DFT results

BEEF-vdW run on Fe1 Rh2 Ta1 [P4/mmm, no. 123], on the lattice of TaRuRh2 finished: total magnetic moment per atom = 0.59 μB per atom
DFT (LDA) run on Fe1 Ir3 [P4/mmm, no. 123] finished: N(E) within ~0.4 eV of EF = 1.149 states/eV per atom, largest local spin magnetic moment μ_spin = 1.660 μ_B